{"formula": "(110)-oriented orthorhombic AuV2S4 surface", "sg": "Imm2", "case": "15.3-Å-thick slab", "xc": "rMS-RPBEl", "computed band gap E_g [eV]": 0.00}
{"formula": "hexagonal ZnTe", "sg": "P6422", "case": "Zn-site Pb, site fraction 1/12", "xc": "HSE06", "computed widest band gap in the vicinity of the Fermi level [eV]": 1.083, "computed occupied-unoccupied gap [eV]": 1.083, "lab value": "undoped ZnTe (sphalerite, F-43m): band gap 2.25 eV (at Γ)"}
{"formula": "tetragonal InPdMg5", "sg": "P4/mmm", "case": "In-site Ag, site fraction 1/4", "xc": "OFR2", "density of states within about 0.4 eV of the Fermi energy [states/eV per atom]": 0.380}
{"formula": "monoclinic Zn3Cd2S2Se3", "sg": "Cm", "case": "neutral Zn vacancy (next to 3 S and 1 Se), 30 atoms per supercell", "xc": "LDA", "remark": "doubtful: the moment doesn't fit the electron count, so bands are partly filled on this k-mesh", "total magnetic moment per cell [Bohr magnetons]": 0.552, "maximum local spin moment [Bohr magnetons]": 0.120}
{"formula": "Ca3Mg3In8", "sg": "C2/m", "case": "neutral Ca interstitial, 28-atom cell, from the pure elements", "xc": "HSE06", "remark": "doubtful: it includes the strain energy of another functional's geometry", "E_form [eV]": 1.86}
{"formula": "hexagonal CuSc4C2Sb", "sg": "P-6m2", "case": "Sb-site In, site fraction 1/4", "xc": "HISS", "density of states within about 0.4 eV of the Fermi energy [states/eV per atom]": 0.394}
{"formula": "(010)-oriented orthorhombic CoRu2Mn3As3 surface", "sg": "Amm2", "case": "16.5-Å-thick slab", "xc": "r2SCAN", "net magnetization [μ_B/atom]": 1.46}
{"formula": "tetragonal SnCo2Mg", "sg": "P4/mmm", "case": "Sn-site Ga, site fraction 1/8", "xc": "PBEsol", "energy of substitution [eV]": -0.19}
{"formula": "orthorhombic CdCuCsS2", "sg": "Cmme", "xc": "r2SCAN", "V/N [Å3/atom]": 27.3}
{"formula": "(100)-oriented orthorhombic Bi2CsF7 surface", "sg": "Cmmm", "case": "7.3-Å-thick slab", "xc": "HISS", "remark": "doubtful: it includes the strain energy of another functional's geometry", "specific surface energy [J/m²]": 0.24}
{"formula": "tetragonal Cu3Pt2Mo3", "sg": "P-4m2", "case": "neutral Cu vacancy (next to 4 Cu, 4 Mo and 4 Pt), 32 atoms per supercell", "xc": "r²SCAN-L", "density of states within about 0.4 eV of the Fermi energy [states/eV per atom]": 0.679}
{"formula": "(10-10)-oriented hexagonal Ga3RhSc2 surface", "sg": "P63/mmc", "case": "13.6-Å-thick slab", "xc": "HSE12s", "remark": "doubtful: it includes the strain energy of another functional's geometry", "specific surface energy [J/m²]": 1.37}
{"formula": "monoclinic Te4O4Se3S", "sg": "Cm", "xc": "MACE-MPA-0+D3(BJ) (machine-learned potential)", "ω_max(Γ) of the simulation cell [cm-1]": 563.8, "energy of mixing ΔE_mix (reference states: TeOSe and TeOS, both in space group P21/m) [meV per atom]": -2.453}
{"formula": "(10-10)-oriented hexagonal Al3Ni2PdHf3 surface", "sg": "P-62m", "case": "6.0-Å-thick slab", "xc": "HSE06", "density of states within about 0.2 eV of the Fermi energy [states/eV per atom]": 0.640}
{"formula": "monoclinic TaHf2Se6", "sg": "C2/m", "xc": "rev-vdW-DF2", "softest optical mode frequency at q = 0 (negative if unstable) [cm-1]": 50.13}
{"formula": "orthorhombic CN", "sg": "Pnnm", "case": "C-site Ga, site fraction 1/32", "xc": "PBEsol", "energy of substitution [eV]": 4.43}
{"formula": "rhombohedral ScBr3", "sg": "R-3", "case": "atomically thin sheet, N = 3 layers", "xc": "LDA", "E_vac − E_VBM [eV]": 7.52}
{"formula": "(11-20)-oriented hexagonal Ga2Cu4ZrSc surface", "sg": "P-6m2", "case": "10.4-Å-thick slab", "xc": "PBEsol", "workfunction [eV]": 4.45}
{"formula": "orthorhombic Ru2Si", "sg": "Pnma", "case": "Si-site Ni, site fraction 1/8", "xc": "HISS", "density of states within about 0.4 eV of the Fermi energy [states/eV per atom]": 0.465}
{"formula": "tetragonal AgAu2", "sg": "I4/mmm", "case": "neutral O in an interstitial position, 27 atoms per supercell", "xc": "r2SCAN", "remark": "doubtful", "density of states within about 0.4 eV of the Fermi energy [states/eV per atom]": 0.224}
{"formula": "cubic AlIrZrMg", "sg": "F-43m", "xc": "HSE06", "computed band gap E_g [eV]": 1.44}
{"formula": "monoclinic TaZrLaN3", "sg": "P21/m", "case": "N-site C (4-fold site), site fraction 1/12", "xc": "HSE06", "density of states within about 0.4 eV of the Fermi energy [states/eV per atom]": 0.256}
{"formula": "tetragonal Cu2AgY5", "sg": "I4/mcm", "case": "neutral Y vacancy (12-fold site), 32-site supercell, all Δμ = 0 relative to the elemental phases", "xc": "r2SCAN", "E_form [eV]": 1.87}
{"formula": "AuAsTe", "case": "thin film exposing the (010) face, ≈8-Å-thick layer, indices in the ordered crystal's lattice basis", "xc": "HSE06", "workfunction [eV]": 4.57}
{"formula": "(11-20)-oriented rhombohedral Ni5PdCo surface", "sg": "R3m", "case": "3.8-Å-thick slab", "xc": "PBEsol", "net magnetization [μ_B/atom]": 0.86}
{"formula": "Si8Ge5CSn2", "sg": "Pm", "xc": "PET-OMat-S (machine-learned potential)", "polycrystalline shear modulus in the Voigt-Reuss-Hill approximation [GPa]": 36.20, "Young's modulus (Voigt–Reuss–Hill average) [GPa]": 92.67, "ω_max(Γ) of the simulation cell [cm-1]": 552.8, "energy of mixing ΔE_mix (reference states: Si4C3Sn and Si4Ge3Sn, both in space group R3m) [meV per atom]": 108.7, "VRH Poisson's ratio": 0.280, "theoretical Vickers hardness (H_v, empirical model) [GPa]": 5.466}
{"formula": "trigonal InHgTlCl6", "sg": "P312", "case": "neutral Cl vacancy, 27 atoms per supercell", "xc": "DD-RSH-CAM", "remark": "doubtful", "computed widest band gap in the vicinity of the Fermi level [eV]": 2.470}
{"formula": "cubic Au3Lu3Sb4", "sg": "I-43d", "case": "Lu-site Hf, site fraction 1/12", "xc": "r²SCAN-L", "remark": "doubtful: it includes the strain energy of another functional's geometry", "energy of substitution [eV]": 1.99}
{"formula": "(110)-oriented orthorhombic Sn2SSe2Te surface", "sg": "Imm2", "case": "10.9-Å-thick slab", "xc": "PBEsol", "density of states within about 0.2 eV of the Fermi energy [states/eV per atom]": 0.301}
{"formula": "orthorhombic ZnNiGeO4", "sg": "Cmcm", "xc": "PBEsol", "remark": "not the ground state", "computed widest band gap in the vicinity of the Fermi level [eV]": 0.560, "computed occupied-unoccupied gap [eV]": 0.560}
{"formula": "rhombohedral ordered CdS0.5Se0.5", "sg": "R3m", "case": "neutral Se-on-S antisite (site 4 of 4), 48-site supercell, all Δμ = 0 relative to the elemental phases", "xc": "r2SCAN", "E_form [eV]": 0.11}
{"formula": "(100)-oriented tetragonal BiAgSTe surface", "sg": "P4/nmm", "case": "7.0-Å-thick slab", "xc": "LDA", "workfunction [eV]": 5.16}